the reaction N(CH3)2* → CH3NCH2* + H* on Si-terminated PtSi(011) (axes b < a < c) by optB88-vdW//rev-vdW-DF2 (remark: not checked against measurements) => surface reaction energy ΔE, each adsorbate in its own cell 0.04 eV